DFT results

compound & space group & system & functional & remark & result \\
\hline
splitting of surface-bound CH3CH2C into surface-bound CH3CHC and one hydrogen adatom on the silicon/titanium-terminated (131) face of C54 TiSi2 (a-axis shortest, c-axis longest) & - & - & r2SCAN+rVV10//rev-vdW-DF2 & the same calculation in rev-vdW-DF2 missed its lab check & activation energy from the adsorbed reactant 0.69 eV \\
HCOOH adsorbed on the Ru(10-15) surface precovered with 8.9 × 10^14 O atoms/cm² & - & 1.35 nm² cell & optB88-vdW//rev-vdW-DF2 & the same calculation in rev-vdW-DF2 missed its lab check on clean surfaces; the search may have missed a lower arrangement of the layer & adsorption energy (negative values indicate binding) -1.04 eV \\
C-type yttrium oxide & - & substitutional N impurity at the O site adjacent to a substitutional Si impurity at the Y site, charge +4, C1 symmetry, local vibrational mode: the 3rd highest of 6 & r2SCAN & - & kinetic energy distribution (KED) fraction for the Si atom in the defect 0.39; fractional contribution to the kinetic energy of the mode from one oxygen atom located 1.63 Å from the defect silicon 0.26; fractional contribution to the kinetic energy of the mode from one oxygen atom located 1.65 Å from the defect silicon 0.18; fractional contribution to the kinetic energy of the mode from one oxygen atom located 1.62 Å from the defect silicon 0.15; displacement angle θ relative to ⟨110⟩ (defect Si) 16 ° \\
Ni2Al3 & P-3m1 & F at a vacancy of Ni near Ni on Al's site, replacing one 2d Al atom & r2SCAN + defect scattering theory & not checked against measurements; another form has nearly the same energy & average residual resistivity per at.% over crystal directions, dilute limit 37.7 μΩ cm per at.%; a-axis residual resistivity per atomic percent in the dilute limit 29.1 μΩ cm per at.%; Δρ0,c per at.% in the dilute limit 54.9 μΩ cm per at.% \\
fluorinated rutile GeO2(110) (5.6 nm⁻² terminal F, 5.6 nm⁻² bridging F) & - & etch step *GeF + HCl(g) → *GeF-Cl + H (on 1 O) (HCl splitting its H-Cl bond), 1.07 nm² cell & HSE06-D3(BJ)//r2SCAN+rVV10 & sensitive to the slab's thickness & calculated electronic gap of the starting thin slab model, counting surface states 4.05 eV; HOMO level of the slab before the etch step (E_vac = 0) -10.79 eV; lowest unoccupied level of the slab relative to the vacuum level before reaction -6.74 eV \\
HfB2 & P6/mmm & cleavage on the (10-10) plane, AlB2-type structure & r2SCAN & this method missed its lab check; r2SCAN probably overstates the clean faces' magnetism; leaves out plastic flow and lattice trapping & minimum Griffith mode-I fracture toughness over crack-front directions 2.12 MPa m^0.5; highest mode-I Griffith critical stress intensity KG among all crack-front directions 2.16 MPa m^0.5 \\
gaseous Cu(CH3N(CH3)NH)(dmap) & - & dmap: 1-dimethylamino-2-propoxide & ωB97M-V//ωB97X-D3(BJ) & - & ground-state spin multiplicity 2 \\
4H-silicon carbide & - & substitutional Ga impurity at the Si site adjacent to a substitutional vanadium impurity at the Si site, 4H polytype, charge -1, spin 1/2, on the hexagonal site of Si and the quasi-cubic site of Si, about Cs symmetry & HSE06 & - & summed spin population Σρ(C) -0.08 electrons; summed spin population Σρ(Ga) 0.00 electrons; summed spin population Σρ(Si) 0.06 electrons; summed spin population Σρ(V) 1.02 electrons \\
inward diffusion of O at the Si-terminated MnP-type RhSi(011) surface & - & axes b < a < c, the most weakly bound atom of an adsorbed layer of 5.1 O atoms/nm² (4 per cell), with the others left on the surface, from its most stable site on the surface to that up to 2.15 Å deep & BEEF-vdW + harmonic transition-state theory on rescaled rev-vdW-DF2 geometries and vibrations & not checked against measurements; metastable, as a structure with a displaced host atom lies lower; the saddle leads to a state with a displaced host atom & decimal logarithm of the rate constant k in reciprocal seconds at 200 °C -6.1; decimal logarithm of the rate constant k in reciprocal seconds at 300 °C -2.8; decimal logarithm of the rate constant k in reciprocal seconds at 400 °C -0.5 \\
2H-tungsten diselenide & - & substitutional Cl impurity at the Se site adjacent to a vacancy on the Se sublattice, 2H polytype, at the measured lattice, charge 0, C1 symmetry, local vibrational mode: the only one & RPBE & may lie within the host's longitudinal optical band & harmonic vibrational wavenumber 311 cm^-1 \\
amorphous mixed oxide of indium, gallium and zinc in the atomic proportions 1:4:1 & - & O atom (bonded to 2 In and 1 Ga at 1.89 to 2.12 Å), defect-free, quenched sample 3 & r2SCAN with semicore states & such values missed their lab check; a learned potential made the glass & nuclear quadrupole coupling constant C_Q of ¹⁷O 4.59 MHz \\
low quartz (silica) & - & substitutional Tc impurity at the Si site, charge -1, spin 2, about C2 symmetry, nucleus: O with 2 Si at 1.61 to 1.63 Å, 4.24 Å from the atom with the most spin, mean of 2 alike & HSE06 & - & ¹⁷O isotropic hyperfine coupling constant -0.63 MHz; anisotropic ¹⁷O hyperfine coupling constant b (A∥ = a + 2b) -0.32 MHz; ¹⁷O quadrupole coupling constant -4.74 MHz; EFG asymmetry parameter η 0.36; spin density integrated over the atom's Voronoi cell 0.005 electrons; spin-up minus spin-down p occupation in the atom's PAW sphere 0.004 electrons \\
amorphous In-Ga oxide (In:Ga = 1:5) & - & Ga atom (bonded to 5 O at 1.86 to 2.20 Å), defect-free, quenched sample 4 & LAK on r2SCAN geometries & such values missed their lab check; a learned potential made the glass & ⁷¹Ga C_Q -27.6 MHz \\
interstitially incorporated La in amorphous La2Si2O7 & - & charge +2, Fermi level at mid-gap, mean over cells' lowest sites & PBEsol on r2SCAN geometries & not checked against measurements; a learned potential made the glass; charge or spin leaves the guest in some cells & E_sol (ref. bulk La) -2.84 eV; incorporation energy relative to an isolated La atom -7.58 eV \\
galena (PbS) & Fm-3m & P on S's site & DD-RSH-CAM & this method missed its lab check & max. stable charge state q 0.00 e; lowest value of q among the stable charge states -1 e \\
monoclinic zirconia & P2_1/c, #14 & substitutional Pt impurity at the Zr site, net spin 0 μB at charge 0 and 1 μB at charge -1 & DD-r2SCAN & one charge is never the lowest (negative U); such values missed their lab check & relaxation energy in charge state 0, from the equilibrium geometry of charge state -1 1.55 eV; Huang–Rhys factor for lattice relaxation after the charge-state change -1 → 0, evaluated in charge state 0 28; effective phonon energy ħΩ in charge state 0, along the 0/-1 configuration coordinate 52 meV; relaxation energy in charge state -1, from the equilibrium geometry of charge state 0 1.45 eV; Huang–Rhys factor for lattice relaxation after the charge-state change 0 → -1, evaluated in charge state -1 31; effective phonon energy ħΩ in charge state -1, along the 0/-1 configuration coordinate 42 meV \\
bilayer of H-WSTe (Te-W-S from the bottom) on H-WSTe (S-W-Te from the bottom) in AbA AcA stacking & - & sites lettered from the bottom, anions in capitals & rev-vdW-DF2 & not checked against measurements; sensitive to the choice of valence shells & ΔE_tot w.r.t. AbA BaB stacking 87.12 meV per unit cell; interlayer separation measured between the facing planes of atoms 4.132 Å \\
clean c-TaN(100) with a distorted structure & - & surface N atom (bonded to 5 Ta, and to Si of the adsorbate; 0.7 Å below the adsorbate-free surface's top heavy atom) beside intact adsorbed SiF4, coverage 0.65 per nm² & r2SCAN on r2SCAN+rVV10 geometries & the thin slab distorts; the surface is metastable, as it has a lower form; partly dissociated, with a bond stretched by over 18% & N Bader charge (ground state) -1.76 e; atoms-in-molecules (AIM) charge on N with the core vacancy present and its charge counted -1.46 e \\
pristine InP(110) & - & reaction Ga(C2H5)3(g) → Ga(C2H5)2* + C2H5* (dissociative adsorption; Ga(C2H5)2 goes to the P atom and C2H5 to the In atom) at two bonded surface atoms (bare In and bare P), 1.47 nm² cell & transition-state theory on r2SCAN+rVV10 & this method missed its lab check on barriers; a higher saddle may lie on the way & log10 k for the surface reaction of the adsorbed reactant (k in s⁻¹, 400 °C) 8.9; log10 k for the surface reaction of the adsorbed reactant (k in s⁻¹, 550 °C) 9.5; log10 k for the surface reaction of the adsorbed reactant (k in s⁻¹, 700 °C) 9.9 \\
clean monoclinic HfO2(-111) slab & - & surface Hf atom (bonded to 6 O, and to Br of the adsorbate; 1.3 Å below the adsorbate-free surface's top heavy atom; one of 2 alike) beside reacted Br2 (split into Br (on Hf) and Br (on O)), coverage 0.76 per nm² & PBEsol ΔSCF on r2SCAN+rVV10 geometries & its lab check passed, but had no case like this; other products may be lower; less sure for a transition metal in a compound & binding energy offset of the hafnium 4f7/2 photoemission peak from the substrate's own peak 0.09 eV \\
the reaction Si3H8* → SiH3SiH2* + SiH3* on Si-terminated Mo3Si(110) precovered with 5.9 I per nm² & - & 1.35 nm² cell & r2SCAN+rVV10//rev-vdW-DF2 & the same calculation in rev-vdW-DF2 missed its lab check on clean surfaces' barriers; the layer rearranges into a higher form than its reference, and a lower one may exist; no saddle, and the path may rise further & maximum energy along the proposed reaction path, relative to the gas-phase reactant 1.29 eV \\
β-phase Si3N4 (0001) surface with areal densities of 6.0 NH2/nm² and 6.0 NH/nm² & - & band of the wag of NH2 bonded to Hf and Si (mixed with the skeletal bend at Si bonded to four N; the lower in wavenumber of 2 such; one mode per cell) at the reacting site before the step N-H* + N-Hf(NH2)3* → (N)2Hf(NH2)2* + NH3 (earlier: HfCl4 binds at N-H and loses Cl as HCl, then NH3 replaces the grafted group's Cl with NH2, releasing HCl (three times)), 1.5 nm² cell & rev-vdW-DF2 & not checked against measurements; less sure, as it couples to atoms that were held & out-of-plane IR intensity per cell 5.0 km/mol \\
gallium zinc oxide (amorphous, 1 Ga per 2 Zn) & - & Zn atom (bonded to 4 O; 3.56 Å from the defect) at interstitial H (charge -1; as H on metal; nearest metals Zn at 1.6 Å, Zn at 1.6 Å, Ga at 3.0 Å, Zn at 3.5 Å and Zn at 3.6 Å) & LAK on r2SCAN geometries & such values missed their lab check; a learned potential made the glass; usually not the lowest form at this charge; includes a lasting rearrangement of the glass & electric quadrupole interaction constant C_Q(⁶⁷Zn) 18.5 MHz \\
amorphous HfO2 between Ti3AlC(001) electrodes & - & interstitial N (0.3 Å outside the electrode's outer plane; nearest its centre are N at 0.0 Å, Ti at 2.0 Å and Ti at 2.1 Å) in a stack & PBEsol on r2SCAN geometries & atoms' shifts narrowly missed their lab check; one small model of the interface; the stack's own moments are left out & initial-state ΔBE(O 1s) due to the defect (single atom, lower ΔBE of 2 site types 2.8 Å from defect center) -0.27 eV; initial-state O 1s BE shift due to the defect for the atom with the higher of 2 distinct values 2.8 Å from its center -0.06 eV; initial-state ΔBE(O 1s) due to the defect (single atom, lower ΔBE of 2 site types 2.9 Å from defect center) -0.05 eV; initial-state O 1s BE shift due to the defect for the atom with the higher of 2 distinct values 2.9 Å from its center 0.02 eV; defect-induced initial-state ΔEB(C 1s) for one atom at a distance of 3.1 Å from the defect center 0.00 eV; defect-induced initial-state ΔEB(C 1s) for one atom at a distance of 3.2 Å from the defect center 0.01 eV \\
W & Pm-3n & Mn migration by the vacancy mechanism, on W's site, paired with a vacancy of W & PBEsol on r2SCAN geometries & - & local magnetic moment on Mn in the transition state 0 μB \\
Pt(111)-(2×2)-O (θ = 1/4, fcc sites) & - & O atom (in C8H10O2Ru; bonded to C; the higher in binding energy of 2 such) of the adsorbed product of the step Ru(dmbd)(CO)3 → Ru(dmbd)(CO)2* + CO* (dmbd = 2,3-dimethylbutadiene), coverage 0.94 per nm² & r2SCAN ΔSCF on r2SCAN+rVV10 geometries & its lab check passed, but had no case like this; the program warned about the relaxation's electronic state; the product may have lower forms & O 1s BE (vs. EF, one-point calibration to experiment) 531.39 eV \\
wurtzite ZnO & P63mc & Os on Zn's site, charge +3, spin 1/2, about Cs symmetry, nucleus: O with 3 Zn at 1.97 to 2.00 Å and 1 Os at 2.07 Å, 2.07 Å from the atom with the most spin & r2SCAN on HSE06 geometries & in a test radical the isotropic part was over 25% off the all-electron value & ¹⁷O isotropic hyperfine coupling constant -0.33 MHz; anisotropic ¹⁷O hyperfine coupling constant b (A∥ = a + 2b) -2.37 MHz \\
reaction AlH3(N(CH3)3)* → AlH2(N(CH3)3)* + H* on Al/Rh-terminated RhAl(110) precovered with 5.9 Cl per nm² & - & 1.01 nm² cell & harmonic transition-state theory on RPBE//rev-vdW-DF2 & the layer rearranges into a higher form than its reference, and a lower one may exist; may be too fast, as any rise to the separated fragments isn't counted & log10 of the forward rate constant in s⁻¹ at 200 °C 12.4; log10 of the forward rate constant in s⁻¹ at 300 °C 12.5; log10 of the forward rate constant in s⁻¹ at 400 °C 12.6; log10 of the reactive sticking coefficient at 300 °C, neglecting site blocking by the layer 0.0 \\
interstitial H in amorphous In2O3 (in cells of 150 atoms) & - & mean over samples & DD-PBE0 & a learned potential made the glass; not checked against measurements & (+1/-1) transition level below the conduction band minimum (most stable site for each charge state, hydride only for charge -1) -1.26 eV \\
amorphous In-Zn oxide (In:Zn = 5:1) & - & metal with a share of the trapped electrons at an O vacancy holding one H (charge -1; with two electrons trapped on metals) & LAK ΔSCF on r2SCAN geometries & not checked against measurements; a learned potential made the glass; without the cell's charged background, about 0.2 eV higher per unit of positive charge; most sites may ionize in a larger cell; some sites aren't minima in HSE06; most sites are probably less stable than at charge +1 & In 3d BE shift vs. the defect-free film's In mean (average of 21 In sites) -0.33 eV; minimum In 3d core-level binding-energy shift over 21 In sites (relative to the In mean in the defect-free film) -0.77 eV; shift in In 3d core-electron binding energy (ΔCEBE) from the In average of the film without defects, maximum of 21 indium sites 0.15 eV; average In 3d binding energy shift of the 5 In atoms coordinated by 3 O, with respect to the In average in the defect-free film -0.23 eV; average In 3d binding energy shift of the 12 In atoms coordinated by 4 O, with respect to the In average in the defect-free film -0.36 eV \\
O vacancy with added N near the amorphous SiO2/amorphous InGaZnO4 interface (model 2) & - & 1.2 Å into the amorphous InGaZnO4 from interface 1 & TASK & one site in one model; a metastable level in HSE06; the glass itself may hold the carrier; the defect moves or rebonds away from this site; a nearby site is lower; a lower state of another sort isn't counted; includes a wider rearrangement of the stack; an unsure charge correction; its depth differs with its charge; the same calculation in HSE06 missed its lab check & trap energy ET − EV for the +4/+3 transition, with respect to the a-InGaZnO4 valence band 2.32 eV \\
indium gallium oxide (amorphous, 2 In per 1 Ga) & - & O atom (bonded to 3 In and 1 Ga; 3.56 Å from the defect) at an O vacancy (charge 0; the missing O was bonded to 4 In; nearest metals In at 1.8 Å, In at 2.1 Å, In at 2.3 Å, In at 2.7 Å and Ga at 3.7 Å) & r2SCAN & not checked against measurements; a learned potential made the glass; with the core hole its sign may differ & initial-state ΔBE(O 1s) vs. the O mean in the defect-free film -0.11 eV; initial-state contribution to the O 1s binding energy shift, referenced to the same atom with no defect present -0.22 eV \\